third intermediate in the aqueous cleavage of the Si-N bond of Si(OH)F2-NHSiH3 (a cluster model of silicon nitride) by F⁻, 3 further explicit waters, etchant at 1 mol/L, associative path; at this point: adduct; B3LYP-D4/C-PCM; Si(central)–N(leaving) bond length 2.032 Å
argutite (GeO2), V_O defect, charge +1, spin 1/2, about C2v symmetry, nucleus: O with 3 Ge at 1.88 to 1.90 Å, 1.9 Å from the atom with the most spin, mean of 4 alike; HSE (remark: this charge is never the stable one); p-projected spin magnetization within the atom's PAW sphere 0.023 electrons